At the r²SCAN on HSE06 geometries level, substitutional carbon on the silicon site adjacent to substitutional nitrogen on the oxygen site in α-quartz SiO2 (P3221, No. 154) (charge 0, spin 1/2, about C1 symmetry, nucleus: O with 2 Si at 1.61 Å, 2.74 Å from the atom with the most spin) shows a ¹⁷O quadrupolar coupling constant CQ of -5.17 MHz and a site spin magnetisation (Voronoi-cell integration) of 0.031 electrons. At the transition-state theory on rev-vdW-DF2//r²SCAN+rVV10 level, bis(ethylcyclopentadienyl)ruthenium adsorbed on a full inhibitor layer of butanethiol (bound by BuSH → C4H9S* + ½ H2; 6.1 per nm²), less one molecule per cell, on Cu(111) (clean surface) (1.48 nm² cell, gas at 10 Pa) (remark: not checked against measurements; with estimated vibrations) shows a log10 θeq of the intact molecule at 250 °C, neglecting reactions of -8.6. According to ωB97M-V//r²SCAN+rVV10, HCl adsorbed on fluorinated α-Al2O3(0001) with 5.1 terminal F and 5.1 bridging F per nm² (coverage 0.73 per nm², intact) (remark: not checked against measurements) has an electronic adsorption energy ΔE_ads, exothermic negative of -0.37 eV. According to r²SCAN + one-dimensional multiphonon theory with HSE06 coupling, a vacancy of Zn in InGaZnO4 (P2/m) (with its cations ordered, net spin 1 μB at charge +1 and 0 μB at charge 0) (remark: one charge is never the lowest (negative U); from an extrapolated curve; other routes probably dominate; such values missed their lab check badly, and real capture can be far faster) has a direct multiphonon electron capture cross-section at 300 K, charge state +1 of 3.3e-15 cm². At the HSE06 on r²SCAN geometries level, a Ga atom (bonded to 5 O; 2.65 Å from the defect) at interstitial H (charge +1; as a hydroxyl; nearest metals Ga at 2.4 Å, Ga at 2.5 Å, Ga at 2.6 Å, Ga at 2.6 Å and Ga at 2.7 Å) in non-crystalline Ga2O3 (remark: such values missed their lab check; a learned potential made the glass) shows a ⁷¹Ga NMR quadrupolar coupling parameter C_Q of -16.2 MHz. At the transition-state theory with Eckart tunneling on PBE0-D3(BJ)//ωB97X-D3(BJ) level, the gas-phase ligand exchange SnCl4 + Si2H6 → SnHCl3 + SiH3SiH2Cl (remark: not checked against measurements) shows a log10 k_HPL at 100 °C (k in cm³/molecule/s) of -29.8, a log10 k_HPL at 200 °C (k in cm³/molecule/s) of -26.5, a log10 k_HPL at 300 °C (k in cm³/molecule/s) of -24.2 and a log10 k_HPL at 400 °C (k in cm³/molecule/s) of -22.7. According to harmonic transition-state theory on rev-vdW-DF2, dissociation of adsorbed MoF3 into MoF2* and F* on Si-terminated t-MoSi2(112) (tetragonal) (remark: this method missed its lab check on barriers; further bonds break past the saddle) has a log10(kf/s⁻¹) at 200 °C of 12.3, a log10(kf/s⁻¹) at 300 °C of 12.5 and a log10(kf/s⁻¹) at 400 °C of 12.5. At the r²SCAN + harmonic transition-state theory level, a Si dangling bond back-bonded to three Si atoms near the Si2N2O/Si(001) interface (1.0 Å into the Si from interface 2, total charge 0, reaction: Si-H + H2O → Si-OH + H2) (remark: one path at one site in one model; the bonds that change differ from those named; only H's modes are counted; no tunnelling; not checked against measurements) shows a forward kinetic isotope effect, kH/kD, at 125 °C of 4.4, a forward kinetic isotope effect, kH/kD, at 400 °C of 2.6, a reverse H/D kinetic isotope effect at 125 °C of 2.3 and a reverse H/D kinetic isotope effect at 400 °C of 2.1. At the r²SCAN-D4//PBE0-D3(BJ) level, the gas-phase reaction Ag(hfac)(PH3) → Ag(hfac) + PH3 (hfac: hexafluoroacetylacetonato) (remark: not checked against measurements) shows a bond dissociation energy at 298 K (as an enthalpy) of 140.5 kJ mol⁻¹. According to PBEsol on HSE06 geometries, hydrogen in an interstitial position adjacent to hydrogen in an interstitial position in monoclinic ZrO2 (charge -1, spin 1/2, about C1 symmetry, nucleus: H with 2 Zr at 1.92 to 2.07 Å and 2 O at 2.17 Å, part of the defect, 3.63 Å from the atom with the most spin) (remark: this charge is never the stable one) has an A_iso(¹H) of -1.50 MHz, a ¹H anisotropic hyperfine constant b (A∥ = a + 2b) of 0.79 MHz and a site spin magnetisation (Voronoi-cell integration) of 0.003 electrons. At the ωB97M-V//ωB97X-D3(BJ) level, the gas-phase dissociative ionization e⁻ + InH2(NEtMe) → InH2 + NEtMe⁺ (rearranged) + 2 e⁻ (remark: not checked against measurements) shows a 0 K thermochemical limit for the reaction of 7.86 eV. At the ωB97M-V/C-PCM//B3LYP-D4 level, the splitting of the silicon–oxygen bond in Si(OH)F2-OH by the joint action of HF and the H3O⁺ cation in water (3 further explicit waters, etchant at 1 mol/L, its parts already together, associative path) (remark: this method missed its lab check; the change with temperature is unreliable) shows a log10 of the Eyring rate constant per bond (s⁻¹) at 80 °C and 1 M preassociated etchant of 3.2. According to r²SCAN+rVV10, the etch step (*Si)2(*SiH)GeF + HF(g) → (*Si)(*SiH)GeF2 + *SiH (HF breaking the Ge-Si back bond) on Si0.5Ge0.5(100)-(2×1), with one H on each dimer atom (at a site where one Ge atom starts bonded to F at 1.76, Si at 2.40, Si at 2.41, Si at 2.45 Å, 1.22 nm² cell) (remark: this method missed its lab check on barriers; one random arrangement of the alloy) has an Ea from the adsorbed state of 1.82 eV, an apparent activation barrier relative to the separated reactants of 1.26 eV and a reverse barrier of 1.41 eV. According to rev-vdW-DF2, the surface reaction B2_ads → 2 B_ads at the Al/Co-terminated (110) surface of CoAl (remark: this method missed its lab check; the surface itself rearranges; the saddle has no imaginary mode on a rigid slab) has a forward activation barrier from the adsorbed reactant of 0.19 eV. At the ωB97M-V//ωB97X-D3(BJ) level, gaseous MoCl5 (name: molybdenum pentachloride) (remark: not checked against measurements; unsure, as CCSD(T) disagrees) shows an ionisation energy (vertical) of 9.56 eV. At the DD-PBE0 on HSE06 geometries level, nitrogen in an interstitial position in monoclinic HfO2 (charge 0, spin 1/2, about C1 symmetry, nucleus: Hf with 7 O at 2.07 to 2.30 Å and 1 N at 2.21 Å, 2.21 Å from the atom with the most spin) shows a site spin magnetisation (Voronoi-cell integration) of -0.007 electrons. At the DLPNO-CCSD(T)/CBS//B3LYP-D4 plus ωB97M-V/SMD solvation level, the aqueous oxidation of the Si-Si bond of SiH3-SiH3 (a cluster model of silicon) by H2O2 with H3O⁺ (3 further explicit waters, etchant at 1 mol/L, its parts already together, one-step oxidation) (remark: this method missed its lab check) shows a ΔG of the reactant complex vs. separated reactants (25 °C) of 28.1 kJ mol⁻¹, a Gibbs energy of the transition state relative to the separated reactants (2 Si-O bonds form, Si-Si breaks, O-O breaks and 3 H transfers, 25 °C) of 126.4 kJ/mol and a Gibbs free energy change from the separated reactants to the product complex at 25 °C of -496.6 kJ mol⁻¹. According to rev-vdW-DF2, the deposition of NbSi2(s) from NbF5(g) and 13/2 SiH3Cl(g), releasing 5/4 SiF4(g), 13/4 SiH2Cl2(g) and 13/2 H2(g) (remark: this method missed its lab check, putting depositions too far uphill) has a ZPE-uncorrected reaction energy (electronic energies only) of -4.02 eV, a reaction free energy at 200 °C with each gas at 1 bar of -5.54 eV, a reaction free energy at 300 °C with each gas at 1 bar of -5.82 eV and a reaction free energy at 400 °C with each gas at 1 bar of -6.11 eV. At the HSE06 on r²SCAN geometries level, B dopant on the C lattice site at the Shockley partial with 30° between its line and Burgers vector in cubic C (Fd-3m, No. 227) (Burgers vector 1/6⟨112⟩, line along ⟨110⟩, glide plane (111), core structure: glide set, with its core atoms paired along the line, one defect per 10.1 Å of line) (remark: not checked against measurements) shows a thermodynamically stable defect charge state at the core, midgap Fermi level of -1 e, an equilibrium charge state q in the bulk for EF = E_VBM + Eg/2 of -1 e and a charge transition level ε(0/-1) at the dislocation core, relative to the bulk VBM of 0.67 eV. At the r²SCAN+rVV10//rev-vdW-DF2 level, the surface reaction CHNH* → CH* + NH* on the N termination of ε-phase TaN(10-11) (remark: the same calculation in rev-vdW-DF2 missed its lab check) shows a forward activation barrier from the adsorbed reactant of 1.78 eV. According to r²SCAN+rVV10, N2O adsorbed on Si(111), with one CH3 on each top Si atom (coverage 0.87 per nm², intact) (remark: at best metastable, as a reacted form is lower in r2SCAN+rVV10) has a shortest nonbonded N···H distance between adsorbate N and surface H of 2.71 Å, a largest change in N–O bond distance upon adsorption of 0.001 Å and a largest N-N bond length change upon adsorption of 0.000 Å. At the HSE06 level, polar orthorhombic (Pca21) ZrO2 with Ca on 6.25% of the cation sites and W on 6.25% of the cation sites (stress-free, one quasi-random Zr28Ca2W2O64 cell, single domain, axis 1 the long one and 3 along the polarization as counted from fluorite) (remark: not checked against measurements) shows a piezoelectric tensor component e33 of -1.73 C/m², a piezoelectric tensor component e31 of -2.91 C/m², a piezoelectric tensor component e32 of -2.07 C/m², a piezoelectric tensor component e15 of -0.41 C/m² and a piezoelectric tensor component e24 of 0.62 C/m². At the PBE0-D3(BJ)/SMD//B3LYP-D4 level, hydrolysis of the Zr–N bond by liquid water in the Zr(OH)3-NH2 cluster model of an oxidized zirconium nitride surface (3 further explicit waters, in pure water, hydrolysis) (remark: this method missed its lab check; the change with temperature is unreliable; the metal has fewer neighbors than in many solids, so may react far more easily than its film; the metal may hold too few waters; ωB97M-V's barriers on metals are below measured ones) shows a lg(k/s⁻¹) per bond from Eyring theory in pure H2O at 80 °C of 6.4 and a lg(k/s⁻¹) per bond from Eyring theory in pure H2O at 160 °C of 7.6. At the PBE0-D3(BJ)//ωB97X-D3(BJ) level, the gas-phase ion-pair formation e⁻ + BCl2(OMe) → BCl2⁺ + OCH3⁻ + e⁻ (remark: not checked against measurements) shows a 0 K thermochemical limit for the reaction of 11.64 eV.